Simulation summary

HSE06 at r²SCAN's lattice run on 4H-SiC, Mg_Si-Si_C associate, 4H polytype, charge 0, C3v symmetry, local vibrational mode: the 2nd highest of 2, mostly of atoms other than the defect's Mg, 2-fold degenerate, in a phonon gap (remark: its lab check passed, but had no case like this) finished: harmonic frequency ω = 647 cm-1
LAK on r²SCAN geometries run on non-crystalline InGaZnO4 formed by cooling at 3 kelvin per picosecond, O atom (of a hydroxyl; neighbours Zn at 2.02 Å (which has 4 O), In at 2.17 Å (5 O), In at 2.32 Å (5 O); H at 0.990 Å; 0.99 Å from the defect) at interstitial H (charge -1; as a hydroxyl; nearest metals In at 2.5 Å, Zn at 2.6 Å, In at 2.6 Å, Ga at 2.8 Å and Zn at 2.8 Å) (remark: such values missed their lab check; a learned potential made the glass; it may ionize in a larger cell; metals trap two of the electrons, and in HSE06 such forms are almost never as stable as charge +1) finished: C_Q (e²qQ/h) of ¹⁷O = -5.02 MHz, quadrupole asymmetry parameter η = 0.21